[r2SCAN meta-GGA] Al2 Ir1 Li3 in No. 164: formation energy = -0.5 eV/atom
[r2SCAN+rVV10] Br1 Cl1 in No. 39: formation energy = -0.1 eV/atom
[r2SCAN+D4] B1 Se2 Ta2 in No. 166: formation energy = -0.8 eV/atom
[r2SCAN+rVV10] Na3 Pb1 Sb3 Te7 in No. 146: formation energy = -0.5 eV/atom